Calculated properties

compound, symmetry, system, functional, remark, result
AsGe₃P₂, "C2/m, no. 12", electron transport, HSE06 with spin–orbit coupling, -, Seebeck coefficient at 300 K (doping 1e+18 per cm³) -468 μV/K; Seebeck coefficient at 300 K (doping 1e+19 per cm³) -279 μV/K; Seebeck coefficient at 300 K (doping 1e+20 per cm³) -146 μV/K; Seebeck coefficient at 300 K (doping 1e+21 per cm³) -69 μV/K
Ca4YO(BO3)3, Cm, holes, HSE06 with spin–orbit coupling, -, Seebeck coefficient at 300 K (doping 1e+18 per cm³) 662 μV/K; Seebeck coefficient at 300 K (doping 1e+19 per cm³) 465 μV/K; Seebeck coefficient at 300 K (doping 1e+20 per cm³) 272 μV/K; Seebeck coefficient at 300 K (doping 1e+21 per cm³) 106 μV/K
cesium uranyl chloride (Cs₂UO₂Cl₄), "C2/m, no. 12", electron transport, r2SCAN with spin–orbit coupling, "The electrons are so heavy that they may hop rather than move in bands, which the calculation assumes", Seebeck coefficient at 300 K (doping 1e+18 per cm³) -768 μV/K; Seebeck coefficient at 300 K (doping 1e+19 per cm³) -570 μV/K; Seebeck coefficient at 300 K (doping 1e+20 per cm³) -370 μV/K; Seebeck coefficient at 300 K (doping 1e+21 per cm³) -163 μV/K
MgPSeS2, C2/m, holes, r2SCAN with spin–orbit coupling, -, Seebeck coefficient at 300 K (doping 1e+18 per cm³) 601 μV/K; Seebeck coefficient at 300 K (doping 1e+19 per cm³) 404 μV/K; Seebeck coefficient at 300 K (doping 1e+20 per cm³) 217 μV/K; Seebeck coefficient at 300 K (doping 1e+21 per cm³) 70 μV/K
AgGaO₄Si, "I4̄, no. 82", electron transport, r2SCAN with spin–orbit coupling, -, Seebeck coefficient at 300 K (doping 1e+18 per cm³) -376 μV/K; Seebeck coefficient at 300 K (doping 1e+19 per cm³) -188 μV/K; Seebeck coefficient at 300 K (doping 1e+20 per cm³) -56 μV/K
cubic perovskite rubidium magnesium fluoride, -, p-type conduction, HSE06 with spin–orbit coupling, -, Seebeck coefficient at 300 K (doping 1e+18 per cm³) 809 μV/K; Seebeck coefficient at 300 K (doping 1e+19 per cm³) 611 μV/K; Seebeck coefficient at 300 K (doping 1e+20 per cm³) 413 μV/K; Seebeck coefficient at 300 K (doping 1e+21 per cm³) 219 μV/K
Ag₃F₃O₃Se, "R3, no. 146", electron transport, r2SCAN with spin–orbit coupling, "The undoped crystal's own electrons and holes change the coefficient by 10 μV/K or more up to 10¹⁹ per cm³ at 300 K, up to 10²⁰ at 600 K and up to 10²⁰ at 900 K, and the second set's often at heavier doping and lower temperature too. Those values hang on the overlap, and on giving electrons and holes the same relaxation time. r2SCAN can close a real gap. HSE06 gives these bands a gap of 0.95 eV", Seebeck coefficient at 300 K (doping 1e+18 per cm³) -32 μV/K; Seebeck coefficient at 300 K (doping 1e+19 per cm³) -34 μV/K; Seebeck coefficient at 300 K (doping 1e+20 per cm³) -45 μV/K
half-Heusler NbRhSn, -, p-type conduction, HSE06 with spin–orbit coupling, -, Seebeck coefficient at 300 K (doping 1e+18 per cm³) 560 μV/K; Seebeck coefficient at 300 K (doping 1e+19 per cm³) 365 μV/K; Seebeck coefficient at 300 K (doping 1e+20 per cm³) 197 μV/K; Seebeck coefficient at 300 K (doping 1e+21 per cm³) 115 μV/K
Ba3In2O5F2, I4/mmm, electrons, HSE06 with spin–orbit coupling, -, Seebeck coefficient at 300 K (doping 1e+18 per cm³) -377 μV/K; Seebeck coefficient at 300 K (doping 1e+19 per cm³) -190 μV/K; Seebeck coefficient at 300 K (doping 1e+20 per cm³) -61 μV/K
yttrium oxyfluoride (YOF), "P2₁/c, no. 14", electron transport, r2SCAN with spin–orbit coupling, -, Seebeck coefficient at 300 K (doping 1e+18 per cm³) -416 μV/K; Seebeck coefficient at 300 K (doping 1e+19 per cm³) -224 μV/K; Seebeck coefficient at 300 K (doping 1e+20 per cm³) -76 μV/K; Seebeck coefficient at 300 K (doping 1e+21 per cm³) -39 μV/K
CdSeTeZn, "I2₁2₁2₁, no. 24", electron transport, HSE06 with spin–orbit coupling, -, Seebeck coefficient at 300 K (doping 1e+18 per cm³) -225 μV/K; Seebeck coefficient at 300 K (doping 1e+19 per cm³) -78 μV/K; Seebeck coefficient at 300 K (doping 1e+20 per cm³) -22 μV/K
Hf₂InPt₂Sb, "I4̄2d, no. 122", p-type conduction, r2SCAN with spin–orbit coupling, "The undoped crystal's own electrons and holes change the coefficient by 10 μV/K or more up to 10¹⁸ per cm³ at 900 K, and the second set's often at heavier doping and lower temperature too. Those values hang on the gap, and on giving electrons and holes the same relaxation time. HSE06 gives these bands a gap of 1.10 eV", Seebeck coefficient at 300 K (doping 1e+18 per cm³) 537 μV/K; Seebeck coefficient at 300 K (doping 1e+19 per cm³) 340 μV/K; Seebeck coefficient at 300 K (doping 1e+20 per cm³) 158 μV/K; Seebeck coefficient at 300 K (doping 1e+21 per cm³) 44 μV/K
RbCd(CO3)F, P-6c2, electrons, HSE06 with spin–orbit coupling, -, Seebeck coefficient at 300 K (doping 1e+18 per cm³) -419 μV/K; Seebeck coefficient at 300 K (doping 1e+19 per cm³) -227 μV/K; Seebeck coefficient at 300 K (doping 1e+20 per cm³) -73 μV/K
Ag₂F₈PdSn, "P1̄, no. 2", electron transport, HSE06 with spin–orbit coupling, -, Seebeck coefficient at 300 K (doping 1e+18 per cm³) -623 μV/K; Seebeck coefficient at 300 K (doping 1e+19 per cm³) -428 μV/K; Seebeck coefficient at 300 K (doping 1e+20 per cm³) -254 μV/K; Seebeck coefficient at 300 K (doping 1e+21 per cm³) -115 μV/K
HfSSe, "P3m1, no. 156", electron transport, r2SCAN with spin–orbit coupling, "The undoped crystal's own electrons and holes change the coefficient by 10 μV/K or more up to 10¹⁸ per cm³ at 900 K, and the second set's often at heavier doping and lower temperature too. Those values hang on the gap, and on giving electrons and holes the same relaxation time. r2SCAN usually makes a gap too narrow. HSE06 gives these bands a gap of 1.28 eV", Seebeck coefficient at 300 K (doping 1e+18 per cm³) -596 μV/K; Seebeck coefficient at 300 K (doping 1e+19 per cm³) -399 μV/K; Seebeck coefficient at 300 K (doping 1e+20 per cm³) -212 μV/K; Seebeck coefficient at 300 K (doping 1e+21 per cm³) -81 μV/K
La3RhO6, R-3, electrons, HSE06 with spin–orbit coupling, "The electrons are so heavy that they may hop rather than move in bands, which the calculation assumes", Seebeck coefficient at 300 K (doping 1e+18 per cm³) -770 μV/K; Seebeck coefficient at 300 K (doping 1e+19 per cm³) -571 μV/K; Seebeck coefficient at 300 K (doping 1e+20 per cm³) -373 μV/K; Seebeck coefficient at 300 K (doping 1e+21 per cm³) -175 μV/K
rhombohedral LaAlO3, R-3c, electrons, HSE06 with spin–orbit coupling, -, Seebeck coefficient at 300 K (doping 1e+18 per cm³) -481 μV/K; Seebeck coefficient at 300 K (doping 1e+19 per cm³) -287 μV/K; Seebeck coefficient at 300 K (doping 1e+20 per cm³) -115 μV/K; Seebeck coefficient at 300 K (doping 1e+21 per cm³) -26 μV/K
C₁₄H₁₆N₁₄Zn, "C2/m, no. 12", electron transport, r2SCAN with spin–orbit coupling, -, Seebeck coefficient at 300 K (doping 1e+18 per cm³) -596 μV/K; Seebeck coefficient at 300 K (doping 1e+19 per cm³) -398 μV/K; Seebeck coefficient at 300 K (doping 1e+20 per cm³) -207 μV/K; Seebeck coefficient at 300 K (doping 1e+21 per cm³) -51 μV/K
GeSb₂Se₄, "R3̄m, no. 166", p-type conduction, HSE06 with spin–orbit coupling, -, Seebeck coefficient at 300 K (doping 1e+18 per cm³) 277 μV/K; Seebeck coefficient at 300 K (doping 1e+19 per cm³) 122 μV/K; Seebeck coefficient at 300 K (doping 1e+20 per cm³) 95 μV/K; Seebeck coefficient at 300 K (doping 1e+21 per cm³) 37 μV/K
cubic barium stannate, "Pm3̄m, no. 221", electron transport, HSE06 with spin–orbit coupling, -, Seebeck coefficient at 300 K (doping 1e+18 per cm³) -291 μV/K; Seebeck coefficient at 300 K (doping 1e+19 per cm³) -118 μV/K; Seebeck coefficient at 300 K (doping 1e+20 per cm³) -30 μV/K
tin niobate (SnNb₂O₆), "R3, no. 146", electron transport, r2SCAN with spin–orbit coupling, "The electrons are so heavy that they may hop rather than move in bands, which the calculation assumes", Seebeck coefficient at 300 K (doping 1e+18 per cm³) -744 μV/K; Seebeck coefficient at 300 K (doping 1e+19 per cm³) -546 μV/K; Seebeck coefficient at 300 K (doping 1e+20 per cm³) -346 μV/K; Seebeck coefficient at 300 K (doping 1e+21 per cm³) -136 μV/K
Cu₂Nb₈O₂₁, "C2/m, no. 12", p-type conduction, HSE06 with spin–orbit coupling, "The holes are so heavy that they may hop rather than move in bands, which the calculation assumes", Seebeck coefficient at 300 K (doping 1e+18 per cm³) 781 μV/K; Seebeck coefficient at 300 K (doping 1e+19 per cm³) 582 μV/K; Seebeck coefficient at 300 K (doping 1e+20 per cm³) 384 μV/K; Seebeck coefficient at 300 K (doping 1e+21 per cm³) 184 μV/K
Bi₆O₁₈TeTi₃, "P1, no. 1", p-type conduction, r2SCAN with spin–orbit coupling, "The holes are so heavy that they may hop rather than move in bands, which the calculation assumes", Seebeck coefficient at 300 K (doping 1e+18 per cm³) 754 μV/K; Seebeck coefficient at 300 K (doping 1e+19 per cm³) 556 μV/K; Seebeck coefficient at 300 K (doping 1e+20 per cm³) 357 μV/K; Seebeck coefficient at 300 K (doping 1e+21 per cm³) 155 μV/K
AsIn₃P₂, "Cc, no. 9", p-type conduction, HSE06 with spin–orbit coupling, -, Seebeck coefficient at 300 K (doping 1e+18 per cm³) 466 μV/K; Seebeck coefficient at 300 K (doping 1e+19 per cm³) 274 μV/K; Seebeck coefficient at 300 K (doping 1e+20 per cm³) 121 μV/K; Seebeck coefficient at 300 K (doping 1e+21 per cm³) 45 μV/K